[r²SCAN on HSE06 geometries] C (Fd-3m), Nb on C's site, charge -1, spin 1, about Td symmetry, nucleus: C with 4 C at 1.52 to 1.55 Å, 3.94 Å from the atom with the most spin, mean of 12 alike (remark: in a test radical the isotropic part was over 25% off the all-electron value): isotropic ¹³C hyperfine coupling a = 1.19 MHz, axial ¹³C hyperfine coupling b (A∥ = a + 2b) = 0.47 MHz
[DD-PBE0 on HSE06 geometries] 4H-CSi, Ga substituting for Si next to Ga substituting for Si, 4H polytype, charge -1, spin 1/2, on the hexagonal site of Si and the hexagonal site of Si, about Cs symmetry, nucleus: C with 3 Si at 1.85 to 1.87 Å and 1 Ga at 2.03 Å, 3.14 Å from the atom with the most spin, mean of 2 alike: isotropic ¹³C hyperfine coupling a = 16.6 MHz, axial ¹³C hyperfine coupling b (A∥ = a + 2b) = 12.4 MHz, net spin on the atom (in its Voronoi cell) = 0.122 electrons